When Mo2NbTi (space group Fm-3m) (cell parameters taken from NbWMo2) is calculated with DFT-PBEsol, the near-Fermi-level density of states (DOS, window half-width ≈ 0.2 eV) is 1.099 states/eV per atom, the average Fermi velocity is 5.077 10⁵ m/s, the ħω_p (directional average) is 7.792 eV and the orientation-averaged ρλ product is 5.187 10⁻¹⁶ Ω m².